[B3LYP-D4/C-PCM] the aqueous cleavage of the Si-Ge bond of SiH2-Ge on an edge of a ten-atom cage cut from silicon and capped with H, as on a (100) face, with Si elsewhere (a cluster model of SiGe) by OH⁻, 3 further explicit waters, etchant at 1 mol/L, direct path with no adduct (remark: this method missed its lab check; ωB97M-V's barriers for Ge and SiGe are far above those from measured etch rates): Gibbs energy change at 25 °C on going from the structure at the foot of the ωB97M-V barrier to the one at its top = 63.6 kJ mol⁻¹
[B3LYP-D4/C-PCM] aq. Br2 oxidation of InCl2(H2O)-SbH2 (In-Sb bond, InSb cluster model), 3 additional explicit water molecules, 1 M etchant, stepwise oxidation (remark: this method missed its lab check; rough, as its top isn't a saddle; the metal has fewer neighbors than in many solids, so may react far more easily than its film; the metal may hold too few waters; ωB97M-V's barriers on metals are below measured ones): Gibbs energy change at 25 °C on going from the structure at the foot of the ωB97M-V barrier to the one at its top = 17.8 kJ mol⁻¹
[B3LYP-D4/C-PCM] the aqueous cleavage of the Si-O bond of Si(OH)2-O in the ring Si(OH)2O(SiH2O) (a cluster model of strained SiO2) by H2PO4⁻, 3 further explicit waters, etchant at 1 mol/L, associative path (remark: this method missed its lab check): Gibbs energy change at 25 °C on going from the structure at the foot of the ωB97M-V barrier to the one at its top = 2.0 kJ mol⁻¹
[B3LYP-D4/C-PCM] hydrolysis of the Si–O bond in the SiO2 cluster model SiF3-OSiH3 by H2O in aqueous solution, with 1 more explicit water, in pure H2O, adduct-forming associative path (remark: this method missed its lab check): Gibbs energy change at 25 °C on going from the structure at the foot of the ωB97M-V barrier to the one at its top = 52.7 kJ mol⁻¹